First-principles data

| Compound | Space group | Method | Result |
|---|---|---|---|
| YTaN2 | P63/mmc | DFT (r2SCAN) | volume per atom 12.1 Å³ per atom |
| Sr2Ca2SbAsO | No. 107 | r²SCAN+rVV10 | nearest-neighbour bond length d(Ca–O) 2.34 Å; nearest-neighbour bond length d(Sr–O) 2.59 Å; nearest-neighbour bond length d(Ca–As) 3.14 Å; nearest-neighbour bond length d(Ca–Sb) 3.27 Å |